Computed values

Q: What does PBEsol at r²SCAN's lattice give for C on O's site next to Ge on Zr's site in monoclinic ZrO2 in P21/c (charge +4, at a 3-fold site of O, C1 symmetry)?
A: The average distance between the defect C atom and 2 neighboring O atoms is 1.274 Å.

Task: estimate the PBEsol at r²SCAN's lattice result for a pair made of lanthanum on the aluminum site and carbon on the aluminum site in sapphire (Al$_2$O$_3$) (C1 geometry, q = 0).
Answer: average distance between the defect C atom and 2 neighboring O atoms 1.339 Å